Q: What does HISS give for defect complex of N_O and H near the interface of amorphous HfO2 on amorphous In2O3 (2.3 Å into the amorphous In2O3 from interface 1) (remark: one site in one model; a metastable level in HSE06; the glass itself may hold the carrier; the passivant doesn't stay bonded at the defect; includes a wider rearrangement of the stack; the same calculation in HSE06 missed its lab check)?
A: The transition level above valence band of amorphous In2O3 (+3/+2) is 2.50 eV.